Simulation summary

| compound | space group | system | theory | result | lab value |
|---|---|---|---|---|---|
| In3Ni2 | P-3m1, no. 164 | - | WC | D(E) averaged from about 0.2 eV below to about 0.2 eV above E_F 0.331 states/eV per atom | - |
| PbGe9 | Imm2, no. 44 | uniaxially strained by -1.5% along [100] | PBEsol | D(E) averaged from about 0.2 eV below to about 0.2 eV above E_F 0.083 states/eV per atom; strain energy E_s 1.522 meV per atom; stress along the uniaxial loading direction (positive for tension) -1.298 GPa | - |
| NiAgRh6 | P-6m2, no. 187 | - | vdW-DF-C09 | D(E) averaged from about 0.2 eV below to about 0.2 eV above E_F 1.758 states/eV per atom; spin polarisation near the Fermi level -21.04 %; maximum local spin moment 0.828 μB | - |
| CrAs | P63/mmc | - | SCAN | D(E) averaged from about 0.2 eV below to about 0.2 eV above E_F 0.469 states/eV per atom; average v_F 4.287 10⁵ m/s; spin polarisation near the Fermi level 68.13 %; maximum local spin moment 3.213 μB | CrAs (MnP type, Pnma): ordered moment = 1.7 μB (for Cr) |